* NaTaO3 in R3c, (11-20) surface, 8.2 Å film: r2SCAN surface energy γ 1.40 J/m²
* AlN, 2D form: HSE06 calculated band-gap energy 4.04 eV
* orthorhombic ordered Sn₀.₅Si₀.₅O₂(010) surface in #65, 16.3 Å thick: HSE06@PBE calculated lowest direct bandgap 3.158 eV
* rhombohedral Li₃Ga₂ in #166, aluminum atom occupying a gallium lattice site (Al_Ga), 1 of 14 replaced: PET-OMat-S (machine-learned potential) substitutional energy 0.34 eV